Simulation summary

Compound & Space group & Case & Theory & Remark & Result \\
\hline
trigonal Ti$_{2}$Au$_{2}$C & P$\bar{3}$m1, no. 164 & - & r2SCAN & - & E$_{f}$ -0.64 eV/atom \\
orthorhombic Rh$_{2}$PtGe$_{3}$ (011) & Pnma, no. 62 & slab: large & r2SCAN & - & meta-GGA (r2SCAN) adsorption energy for *H -0.34 eV \\
triclinic Cs$_{2}$K$_{2}$Ge$_{3}$Ta$_{2}$SiO$_{15}$ & P1, no. 1 & - & r2SCAN & - & crystal density 4.75 g/cc; E$_{hull}$ (compound itself excluded from the hull) 41 meV/atom; atomisation energy per atom 5.54 eV/atom \\
NdSc(BO3)2 & R-3 & - & r2SCAN & without LO-TO splitting & ω$_{max}$(Γ) 1244 cm-1 \\
trigonal Ba$_{2}$HfTaO$_{6}$ & P$\bar{3}$m1, no. 164 & neutral O vacancy defect (VO), at the O-rich extreme & r2SCAN & - & defect formation enthalpy ΔH$_{f}$ 6.99 eV \\
tetragonal NaAlTe$_{2}$ & I4/mcm, no. 140 & - & r2SCAN & - & crystal density 4.31 g/cc; E$_{hull}$ (compound itself excluded from the hull) 12 meV/atom; atomisation energy per atom 3.13 eV/atom \\
orthorhombic Pd$_{2}$RhTe$_{3}$ & Pnma, no. 62 & - & r2SCAN & - & net magnetic moment μ 0.00 μ_B/atom \\
tetragonal PbMgTeO$_{6}$ & P4$_{2}$nm, no. 102 & - & r2SCAN & - & E$_{hull}$ (compound itself excluded from the hull) 22 meV/atom \\